First-principles data

MgAgGaSe2S in P1 by HSE06 hybrid DFT -> atomic volume 24.4 Å^3/atom
RhAl (rhodium aluminide) in P2/m, No. 10 by N12 -> near-Fermi-level density of states (DOS, window half-width ≈ 0.2 eV) 0.574 states/eV per atom
Mg4TaNbN6 in Cm, at 7.5 GPa by r2SCAN meta-GGA -> atomic volume 11.7 Å^3/atom
Rb2VCl3F in Immm, No. 71 by PBEsol+DMFT (remark: not the ground state) -> max. long-lived d moment (PM state) 2.969 μ_B, highest instantaneous on-site magnetic moment of the d electrons 3.021 μ_B